At the GAM level, Be1 S3 Te1 Zn3 [R3m, No. 160] shows a bulk modulus B0 of 58 GPa.
According to DFT (PBEsol), Mg1 Rh2 V1 [P4/mmm, No. 123] has a bulk modulus B0 of 155 GPa.